A Xe atom (bonded to Pd of the surface) of reacted XeF2 (split into Xe (on Pd) and 2 × F (on Pd)) on bare Pd(111) (coverage 0.95 per nm²) was studied in r2SCAN on r2SCAN+rVV10 geometries (remark: other products may be lower), where its Bader charge on Xe in the ground state equals 0.08 e, its final-state Bader charge of Xe, including the core-hole charge equals 0.82 e and its screening electrons gained by the adsorbate with the core hole (Bader count, which overstates charge transfer) equals 0.32.